Calculated properties

According to r²SCAN, SnCuRhSc (F-43m) has an imaginary part of the interband dielectric function at 0.5 eV of 44, an imaginary part of the interband dielectric function at 0.75 eV of 24, an imaginary part of the interband dielectric function at 1 eV of 12, an imaginary part of the interband dielectric function at 1.25 eV of 7.4, an imaginary part of the interband dielectric function at 1.5 eV of 23 and an imaginary part of the interband dielectric function at 2 eV of 14. At the r²SCAN level, Ba2Zn6Ga3 (P-62m) shows an imaginary part of the interband dielectric function at 0.5 eV of 86, an imaginary part of the interband dielectric function at 0.75 eV of 59, an imaginary part of the interband dielectric function at 1 eV of 38, an imaginary part of the interband dielectric function at 1.25 eV of 28, an imaginary part of the interband dielectric function at 1.5 eV of 15 and an imaginary part of the interband dielectric function at 2 eV of 22. According to r²SCAN, Sn6SrBa (P-6m2) has an imaginary part of the interband dielectric function at 0.5 eV of 53, an imaginary part of the interband dielectric function at 0.75 eV of 31, an imaginary part of the interband dielectric function at 1 eV of 21, an imaginary part of the interband dielectric function at 1.25 eV of 15, an imaginary part of the interband dielectric function at 1.5 eV of 16 and an imaginary part of the interband dielectric function at 2 eV of 23. At the r²SCAN level, Ir2SrB2 (Fddd) shows an imaginary part of the interband dielectric function at 0.5 eV of 19, an imaginary part of the interband dielectric function at 0.75 eV of 32, an imaginary part of the interband dielectric function at 1 eV of 18, an imaginary part of the interband dielectric function at 1.25 eV of 19, an imaginary part of the interband dielectric function at 1.5 eV of 16 and an imaginary part of the interband dielectric function at 2 eV of 13. At the r2SCAN+rVV10 level, Y5Se7 (C2/m) shows an imaginary part of the interband dielectric function at 0.5 eV of 2.8, an imaginary part of the interband dielectric function at 0.75 eV of 4.2, an imaginary part of the interband dielectric function at 1 eV of 4.1, an imaginary part of the interband dielectric function at 1.25 eV of 3.4, an imaginary part of the interband dielectric function at 1.5 eV of 2.0 and an imaginary part of the interband dielectric function at 2 eV of 0.72. According to r²SCAN, Pd12NbMg3 (P4/mmm) has an imaginary part of the interband dielectric function at 0.5 eV of 87, an imaginary part of the interband dielectric function at 0.75 eV of 66, an imaginary part of the interband dielectric function at 1 eV of 35, an imaginary part of the interband dielectric function at 1.25 eV of 30, an imaginary part of the interband dielectric function at 1.5 eV of 32 and an imaginary part of the interband dielectric function at 2 eV of 24. According to r²SCAN, Zn2PtCaSi (Imm2) has an imaginary part of the interband dielectric function at 3 eV of 6.9 and an imaginary part of the interband dielectric function at 5 eV of 6.6. At the r2SCAN+rVV10 level, BaPd2Bi2 (P21/m) shows an imaginary part of the interband dielectric function at 3 eV of 9.4 and an imaginary part of the interband dielectric function at 5 eV of 7.0. According to r2SCAN+rVV10, BiSb2 (P-3m1) has an imaginary part of the interband dielectric function at 0.5 eV of 88, an imaginary part of the interband dielectric function at 0.75 eV of 71, an imaginary part of the interband dielectric function at 1 eV of 64, an imaginary part of the interband dielectric function at 1.25 eV of 63, an imaginary part of the interband dielectric function at 1.5 eV of 58 and an imaginary part of the interband dielectric function at 2 eV of 45. According to r²SCAN, CaBa3Sb2O6 (P-3m1) has an imaginary part of the interband dielectric function at 0.5 eV of 10, an imaginary part of the interband dielectric function at 0.75 eV of 7.3, an imaginary part of the interband dielectric function at 1 eV of 2.5, an imaginary part of the interband dielectric function at 1.25 eV of 1.0, an imaginary part of the interband dielectric function at 1.5 eV of 1.6 and an imaginary part of the interband dielectric function at 2 eV of 3.3. According to r²SCAN, La5Ba (P4/mmm) has an imaginary part of the interband dielectric function at 0.5 eV of 96, an imaginary part of the interband dielectric function at 0.75 eV of 73, an imaginary part of the interband dielectric function at 1 eV of 57, an imaginary part of the interband dielectric function at 1.25 eV of 37, an imaginary part of the interband dielectric function at 1.5 eV of 27 and an imaginary part of the interband dielectric function at 2 eV of 18. At the r2SCAN+rVV10 level, Sr2N (P-3m1) shows an imaginary part of the interband dielectric function at 0.5 eV of 0.00, an imaginary part of the interband dielectric function at 0.75 eV of 0.00, an imaginary part of the interband dielectric function at 1 eV of 0.00, an imaginary part of the interband dielectric function at 1.25 eV of 0.00, an imaginary part of the interband dielectric function at 1.5 eV of 0.60 and an imaginary part of the interband dielectric function at 2 eV of 3.5. According to r²SCAN, Al4Pd2Sc (Pnma) has an imaginary part of the interband dielectric function at 0.5 eV of 70, an imaginary part of the interband dielectric function at 0.75 eV of 44, an imaginary part of the interband dielectric function at 1 eV of 36, an imaginary part of the interband dielectric function at 1.25 eV of 27, an imaginary part of the interband dielectric function at 1.5 eV of 20 and an imaginary part of the interband dielectric function at 2 eV of 16. According to r2SCAN+rVV10, HfInTe2 (R3m) has an imaginary part of the interband dielectric function at 0.5 eV of 13, an imaginary part of the interband dielectric function at 0.75 eV of 17, an imaginary part of the interband dielectric function at 1 eV of 25, an imaginary part of the interband dielectric function at 1.25 eV of 20, an imaginary part of the interband dielectric function at 1.5 eV of 17 and an imaginary part of the interband dielectric function at 2 eV of 9.0. At the r²SCAN level, Sn3Ir4Ba2Sb (P-4m2) shows an imaginary part of the interband dielectric function at 3 eV of 9.0 and an imaginary part of the interband dielectric function at 5 eV of 6.9. At the r²SCAN level, AuPt4 (Immm) shows an imaginary part of the interband dielectric function at 0.5 eV of 197, an imaginary part of the interband dielectric function at 0.75 eV of 122, an imaginary part of the interband dielectric function at 1 eV of 62, an imaginary part of the interband dielectric function at 1.25 eV of 42, an imaginary part of the interband dielectric function at 1.5 eV of 31 and an imaginary part of the interband dielectric function at 2 eV of 20.